Calculated properties

- Ba2ZrTaO6 (space group P4/mmm): DFT-PBEsol V/N 14.1 Å3/atom
- GeSiO4 (space group Cmmm), at 3 GPa: PET-OMat-S (machine-learned potential) V/N 8.8 Å3/atom
- NbOBrI, nanosheet, in-plane strain: -1.5%, biaxial: rVV10 (remark: doubtful) E_vac − E_CBM 4.73 eV
- Cd2SnZnO4 (space group Amm2): DFT-PBEsol (remark: doubtful: it includes the strain energy of another functional's geometry) heat of formation -1.05 eV per atom
- delta-AuSn: DFT-r2SCAN a-axis lattice constant 4.359 Å, unit-cell edge length c 5.600 Å, ρ_calc 11.38 g/cm³, average distance from each atom to its closest neighbor 2.840 Å, shortest bond length from Au to its first coordination sphere 2.800 Å, maximum distance from Au to its first-shell neighbors 2.880 Å; vs lab value: a = 4.322, c = 5.523 Å (hP4), density = 11.74 g/cm³ (δ, NiAs type)
- PtPd2NiSi4 (space group #99): MACE-MPA-0 (machine-learned potential) heat of formation -0.49 eV per atom
- GaAlB2N4 (space group #156): DFT-PBEsol electron band mass 0.71 m_e
- TiSiO4 (space group #3): r2SCAN+rVV10 electron band mass 1.76 m_e
- Cu2InScO4 (space group #164): DFT-PBEsol calculated direct gap Eg,dir 1.067 eV
- CrMnBi2 (space group #58): DFT (LDA) (remark: doubtful: it includes the strain energy of another functional's geometry) heat of formation 0.52 eV per atom
- NbTi3Al4 (space group #123): PET-OMAD-S (machine-learned potential) (remark: without LO-TO splitting) highest phonon wavenumber at q = 0 (without LO–TO splitting) 319 cm-1
- AgSbSn2O6 (space group #146): optB88-vdW (remark: doubtful: it relaxed to a cell whose proportions differ from the given one's by over 8%) electron band mass 0.41 m_e